r2SCAN+rVV10 gives Al(100) grown on VB2(10-11), lattice match 2 a work of separation (WoS) of 2.66 J/m², a closest atomic contact across the interface of 2.14 Å and a contact potential Vc of -0.384 eV. r2SCAN+rVV10 predicts that Ti5Si4(001) grown on Ba2ZrO4(001) (remark: this method failed a lab check: work of separation) has a work of separation (WoS) of 1.36 J/m². r2SCAN+rVV10 gives C2/m Pt3Si(10-1) on Ia-3 La2O3(110) (remark: this method failed a lab check: work of separation) a work of separation (WoS) of 1.81 J/m². r2SCAN+rVV10 gives PtSe2(0001) grown on NiAl(110), lattice match 2 a work of separation (WoS) of 0.901 J/m², a closest atomic contact across the interface of 2.32 Å and a contact potential Vc of 0.0348 eV. r2SCAN+rVV10 gives cubic CdS(100) grown on NdB3O6(10-1) a work of separation (WoS) of 0.619 J/m², a closest atomic contact across the interface of 2.48 Å and an interfacial dipole of 0.733 eV. r2SCAN+rVV10 predicts that SrSnO3(101) grown on SrTiO3(100), lattice match 3 has a work of separation (WoS) of 2.98 J/m², a closest atomic contact across the interface of 1.95 Å and an interfacial dipole of -2.63 eV. r2SCAN+rVV10 gives LiNbO2(0001) grown on LiF(100) a work of separation (WoS) of 0.746 J/m², a closest atomic contact across the interface of 1.75 Å and an interfacial dipole of -1.10 eV. r2SCAN+rVV10 predicts that Zr3O(0001) grown on TaSi2(0001) has a work of separation (WoS) of 4.67 J/m², a closest atomic contact across the interface of 2.55 Å and a contact potential Vc of 0.167 eV. r2SCAN+rVV10 gives Cu(111) grown on BaTe2(100) (remark: this method failed a lab check: work of separation) a work of separation (WoS) of 1.25 J/m². r2SCAN+rVV10 gives NaMgAs(001) grown on MgGeAs2(001) a work of separation (WoS) of 0.652 J/m², a closest atomic contact across the interface of 2.44 Å and an interfacial dipole of -2.97 eV. r2SCAN+rVV10 gives Ti6Ge5(010) grown on YMg(110) a work of separation (WoS) of 2.52 J/m², a closest atomic contact across the interface of 2.77 Å and a contact potential Vc of 0.224 eV. r2SCAN+rVV10 gives Pm-3m NiAl(110) on I4/mmm Sr4As2O(001) (remark: this method failed a lab check: work of separation) a work of separation (WoS) of 0.952 J/m². r2SCAN+rVV10 gives R-3m AgScO2(11-20) on P42/nmc ZrO2(101) a work of separation (WoS) of 1.34 J/m², a closest atomic contact across the interface of 2.00 Å and an interfacial dipole of -1.30 eV. r2SCAN+rVV10 gives LiZnP(110) grown on SrGd2O4(001) a work of separation (WoS) of 0.899 J/m², a closest atomic contact across the interface of 1.80 Å and an interfacial dipole of 0.666 eV. r2SCAN+rVV10 predicts that Pm-3m SrZrO3(100) on Cmcm Sr3Sn2O7(100) has a work of separation (WoS) of 2.83 J/m², a closest atomic contact across the interface of 2.09 Å and an interfacial dipole of 1.05 eV. r2SCAN+rVV10 gives F-43m AlP(111)A on F-43m GaAs(111)B, fit 3 a work of separation (WoS) of 2.41 J/m², a closest atomic contact across the interface of 2.42 Å and an interfacial dipole of -0.576 eV. r2SCAN+rVV10 predicts that InP(110) grown on GaSb(110) has a work of separation (WoS) of 1.52 J/m², a closest atomic contact across the interface of 2.37 Å and an interfacial dipole of 0.0833 eV. r2SCAN+rVV10 gives AgScO2(01-12) grown on Ge(100) a work of separation (WoS) of 1.08 J/m², a closest atomic contact across the interface of 1.88 Å and an interfacial dipole of -0.596 eV. r2SCAN+rVV10 predicts that R-3m KPrS2(10-11) on I-42d CuInS2(110) has a work of separation (WoS) of 0.549 J/m², a closest atomic contact across the interface of 2.34 Å and an interfacial dipole of -1.40 eV. r2SCAN+rVV10 predicts that Fd-3m LaRh2(111) on R-3m Sr3P2O8(0001) (remark: this method failed a lab check: work of separation) has a work of separation (WoS) of 1.45 J/m². r2SCAN+rVV10 predicts that TaO2(100) grown on Cu(100), lattice match 4 has a work of separation (WoS) of 0.921 J/m², a closest atomic contact across the interface of 1.94 Å and a contact potential Vc of 0.249 eV. r2SCAN+rVV10 predicts that Mg(10-11) grown on Ti3Ge(110) has a work of separation (WoS) of 1.85 J/m², a closest atomic contact across the interface of 2.61 Å and a contact potential Vc of 0.154 eV. r2SCAN+rVV10 gives Fm-3m Na2O(111) on I41/a CaMoO4(101), fit 2 a work of separation (WoS) of 0.824 J/m², a closest atomic contact across the interface of 2.16 Å and an interfacial dipole of -0.403 eV. r2SCAN+rVV10 predicts that SrTiO3(110) grown on ScAlN2(010) [wurtzite (10-10)], lattice match 2 has a work of separation (WoS) of 1.48 J/m², a closest atomic contact across the interface of 1.94 Å and an interfacial dipole of 0.479 eV. r2SCAN+rVV10 gives ZnSiAs2(110) grown on HgCdO2(11-1) a work of separation (WoS) of 1.31 J/m², a closest atomic contact across the interface of 1.58 Å and an interfacial dipole of 0.329 eV. r2SCAN+rVV10 gives α-W(110) grown on K2PdCl4(100) (remark: this method failed a lab check: work of separation) a work of separation (WoS) of 0.860 J/m². r2SCAN+rVV10 predicts that Sr(111) on Ti2N(101) (anti-rutile structure) has an interfacial cleavage energy of 1.59 J/m², a work of adhesion (capped at twice the metal surface energy) of 0.859 J/m², a contact angle θ of 0 deg and an equilibrium interface separation deq of 2.28 Å. r2SCAN+rVV10 gives Zr(0001) grown on Li3Sb(100), lattice match 3 (remark: this method failed a lab check: work of separation) a work of separation (WoS) of 1.55 J/m². r2SCAN+rVV10 predicts that Cu2ZnSiS4(010) grown on BaTe2(100) has a work of separation (WoS) of 0.450 J/m², a closest atomic contact across the interface of 2.53 Å and an interfacial dipole of 0.0198 eV. r2SCAN+rVV10 gives Cu2HgGeS4(110) grown on RbErS2(10-11) a work of separation (WoS) of 0.627 J/m², a closest atomic contact across the interface of 2.16 Å and an interfacial dipole of 2.05 eV. r2SCAN+rVV10 gives Cu2MgSiS4(010) grown on t-HfO2(101) a work of separation (WoS) of 0.753 J/m², a closest atomic contact across the interface of 2.00 Å and an interfacial dipole of 0.330 eV. r2SCAN+rVV10 predicts that Na(100) grown on LaMg(100) has a work of separation (WoS) of 0.765 J/m², a closest atomic contact across the interface of 3.24 Å and a contact potential Vc of -0.825 eV.